Computed values

HSE06 hybrid DFT predicts that the (001) surface of Li3Ba2TaN4 [C2/c] (9.6 Å film) has a calculated band gap of 1.91 eV.
r2SCAN meta-GGA predicts that orthorhombic Co$_{4}$Pd$_{3}$(010) [Immm, #71] (8.8 Å thick film) has a calculated band gap of 0.00 eV.